According to revPBE+D3(BJ), a neutral As interstitial in NaMgAs (space group P4/nmm) (under -2.4% of biaxial strain in the (001) plane, 24-atom cell, from the pure elements) (remark: doubtful: it includes the strain energy of another functional's geometry) has a defect formation energy of 1.8 eV.